Calculated properties

| crystal | system | method | spin density integrated over the atom's Voronoi cell [electrons] |
|---|---|---|---|
| Si | substitutional Cl dopant, charge +2, spin 1/2, about C2v symmetry, nucleus: Si with 4 Si at 2.35 to 2.36 Å, 5.68 Å from the atom with the most spin, mean of 4 alike | DD-PBE0 on HSE06 geometries | 0.009 |
| 4H-SiC | Mn-for-Si substitution, 4H polytype, charge -1, spin 2, on the quasi-cubic site of Si, about Cs symmetry, nucleus: Mn with 4 C at 2.01 to 2.04 Å, part of the defect and with the most spin | PBEsol on HSE06 geometries | 3.369 |